According to LAK on r2SCAN geometries, a Zn atom (bonded to 3 O at 1.90 to 1.92 Å) in InGaZnO4 with an amorphous structure (sample 8, generated by quenching, no defect introduced) (remark: such values missed their lab check; a learned potential made the glass) has a quadrupole coupling C_Q of ⁶⁷Zn of 55.5 MHz.